According to hybrid DFT (HSE06), a defect pair of interstitial oxygen and tantalum at the hafnium position in ordered Hf0.5Zr0.5O2 in No. 7 (chemically ordered alloy, most stable configuration at every charge state) (remark: not checked against measurements) has a change in defect formation energy at -1.5% volumetric strain under hydrostatic deformation, charge state -1, Fermi level at the VBM of 35 meV, a change in defect formation energy at +1.5% volumetric strain under hydrostatic deformation, charge state -1, Fermi level at the VBM of -44 meV, a change in defect formation energy at +2% biaxial strain in the (001) plane for charge state -1, with the Fermi level at the VBM of 70 meV, a change in defect formation energy at -1% strain under uniaxial stress along [100], charge state -1, Fermi level at the VBM of -54 meV and a change in defect formation energy at +1% strain under uniaxial stress along [100], charge state -1, Fermi level at the VBM of 37 meV.
According to DFT (r2SCAN), polar orthorhombic (Pca21) ZrO2 with Sn on 6.25% of the cation sites ((111) film at +2% biaxial strain, one quasi-random Zr30Sn2O64 cell, uniform polarization reversal with the polar and spacer layers swapping roles) (remark: the same calculation in r2SCAN+rVV10 missed its lab check; another path to the same state is lower; real films switch at far lower fields) has a homogeneous-switching coercive field from the path's steepest slope, forward of 8.8 MV/cm and an intrinsic Ec from the steepest slope of the path (backward) of 8.7 MV/cm.